- β-Si₃N₄(0001) surface bearing 6.0 OH and 6.0 NH per square nanometer, ordered monolayer of the aminosilane C10H17NSi (O-H* + R-SiMe2(NMe2) → O-SiMe2R* + HNMe2, R = phenyl), 2 molecules per nm², 1 per cell: BEEF-vdW on rev-vdW-DF2 geometries (remark: not checked against measurements) reaction energy per molecule relative to the uncoated surface and gas-phase molecules (negative = favorable) -1.15 eV
- clean Pt(110), 0.87 nm² cell: rev-vdW-DF2//r²SCAN+rVV10 (remark: its electronic state is in doubt; r2SCAN+rVV10's magnetism here may be an artefact) surface work function 5.57 eV